Crystal	Space group	System	Theory	Remark	Result	observed
1T-hafnium(IV) sulfide	-	temperature: 300	Boltzmann equation in the hybrid HSE06+D3	-	mean lattice thermal conductivity at 300 K by the Boltzmann equation in HSE06 14.76 W/(m K); lattice thermal conductivity in its worst direction at 300 K by the Boltzmann equation in HSE06 4.54 W/(m K); ratio of the best direction's lattice thermal conductivity to the worst's at 300 K by the Boltzmann equation in HSE06 4.38; mean width of the phonons, as a share of their frequency, at 300 K by the Boltzmann equation in HSE06 2.90 %; share of the lattice thermal conductivity that is tunnelling between modes at 300 K by the Boltzmann equation in HSE06 0.73 %	-
B₆P (boron subphosphide)	R-3m, rhombohedral	temperature: 300, grain: 100	Boltzmann equation in the hybrid HSE06	-	mean lattice thermal conductivity at 300 K by the Boltzmann equation in HSE06 221.39 W/(m K); lattice thermal conductivity in its worst direction at 300 K by the Boltzmann equation in HSE06 206.14 W/(m K); ratio of the best direction's lattice thermal conductivity to the worst's at 300 K by the Boltzmann equation in HSE06 1.11; mean width of the phonons, as a share of their frequency, at 300 K by the Boltzmann equation in HSE06 0.13 %; share of the lattice thermal conductivity that is tunnelling between modes at 300 K by the Boltzmann equation in HSE06 0.12 %; mean lattice thermal conductivity in grains of 100 nm at 300 K by the Boltzmann equation in HSE06 48.56 W/(m K)	thermal conductivity 0.38 W/(cm K) (polycrystal, 298 K, impure oligocrystalline sample)
ZrGeO3	R-3	temperature: 300	Boltzmann equation in the hybrid HSE06+D3	-	mean lattice thermal conductivity at 300 K by the Boltzmann equation in HSE06 5.93 W/(m K); lattice thermal conductivity in its worst direction at 300 K by the Boltzmann equation in HSE06 2.10 W/(m K); ratio of the best direction's lattice thermal conductivity to the worst's at 300 K by the Boltzmann equation in HSE06 3.74; mean width of the phonons, as a share of their frequency, at 300 K by the Boltzmann equation in HSE06 3.70 %; share of the lattice thermal conductivity that is tunnelling between modes at 300 K by the Boltzmann equation in HSE06 5.72 %	-
BiMg2FeO6	R3	temperature: 300	Boltzmann equation in the hybrid HSE06	without scattering by spins	mean lattice thermal conductivity at 300 K by the Boltzmann equation in HSE06 8.12 W/(m K); lattice thermal conductivity in its worst direction at 300 K by the Boltzmann equation in HSE06 7.79 W/(m K); ratio of the best direction's lattice thermal conductivity to the worst's at 300 K by the Boltzmann equation in HSE06 1.13	-
Y2FeSbO7	Imma	temperature: 300	Boltzmann equation in the hybrid HSE06	without scattering by spins	mean lattice thermal conductivity at 300 K by the Boltzmann equation in HSE06 2.01 W/(m K); lattice thermal conductivity in its worst direction at 300 K by the Boltzmann equation in HSE06 1.85 W/(m K); ratio of the best direction's lattice thermal conductivity to the worst's at 300 K by the Boltzmann equation in HSE06 1.23	-
Ca2 O3 Sr1	P-3m1, trigonal	temperature: 300	Boltzmann equation in the hybrid HSE06	-	mean lattice thermal conductivity at 300 K by the Boltzmann equation in HSE06 8.69 W/(m K); lattice thermal conductivity in its worst direction at 300 K by the Boltzmann equation in HSE06 7.78 W/(m K); ratio of the best direction's lattice thermal conductivity to the worst's at 300 K by the Boltzmann equation in HSE06 1.18; mean width of the phonons, as a share of their frequency, at 300 K by the Boltzmann equation in HSE06 2.19 %; share of the lattice thermal conductivity that is tunnelling between modes at 300 K by the Boltzmann equation in HSE06 3.04 %	-
MgZrO3	R3c	temperature: 300	Boltzmann equation in the hybrid HSE06	-	mean lattice thermal conductivity at 300 K by the Boltzmann equation in HSE06 10.30 W/(m K); lattice thermal conductivity in its worst direction at 300 K by the Boltzmann equation in HSE06 9.88 W/(m K); ratio of the best direction's lattice thermal conductivity to the worst's at 300 K by the Boltzmann equation in HSE06 1.13; mean width of the phonons, as a share of their frequency, at 300 K by the Boltzmann equation in HSE06 1.58 %; share of the lattice thermal conductivity that is tunnelling between modes at 300 K by the Boltzmann equation in HSE06 3.72 %	-
hübnerite (manganese tungsten oxide)	-	temperature: 300	Boltzmann equation in the hybrid HSE06	without scattering by spins	mean lattice thermal conductivity at 300 K by the Boltzmann equation in HSE06 4.43 W/(m K); lattice thermal conductivity in its worst direction at 300 K by the Boltzmann equation in HSE06 2.73 W/(m K); ratio of the best direction's lattice thermal conductivity to the worst's at 300 K by the Boltzmann equation in HSE06 2.36	-